Computed values

As measured, SiO2 (amorphous) has an electron mass of 0.5 m_e (film, tunnelling effective mass, thermally grown thin oxide, Fowler-Nordheim tunnelling). PBE predicts that stishovite (silicon(IV) oxide) (P42/mnm, No. 136) (+6.75% shear strain between [001] and [110]) (remark: doubtful: the differences between the cells may be largely numerical noise or rounding) has an electron effective mass of 0.42 m_e.
MACE-MPA-0 (machine-learned potential) predicts that LiSbS2 (C2/c, No. 15) (-1% biaxial strain in the (100) plane) has a volume of 21.3 Å³/atom.
LDA gives Ru2Sc2AsP (P-6, No. 174) a density of 7.389 g/cm³, a mean distance to the nearest neighbour of 2.523 Å, a lattice constant a of 6.481 Å, a lattice constant c of 7.376 Å and a mean distance from the Sc site to its 15 nearest neighbours of 2.971 Å.
PBE gives TiGeO4 (Pmmm, No. 47) (+2% uniaxial strain along [100]) a longest distance from Ge to its first shell of neighbours of 1.974 Å and a mean transverse strain of -0.689 %.